First-principles data

Compound  Symmetry  Case  Functional  Result
ScSbTe3  Fddd  temperature: 600, bands: hse06, carriers: holes, doping: 19  strained cells' stresses (r2SCAN)  longitudinal elastic stiffness given to AMSET 57 GPa
PtSe  P42/mmc  -  HSE06  formation enthalpy -0.50 eV/atom
Ni2Co3Ti5Li3Ge5  C2  -  r2SCAN+rVV10  cell volume per atom 12.9 Å^3/atom
6R-calcium digermanide  -  -  r2SCAN  volumetric mass density 4.39 g/cm³; energy above the convex hull of competing phases -43 meV atom⁻¹; atomisation energy per atom 3.84 eV/atom; density of states at the Fermi level 0.11 per eV per atom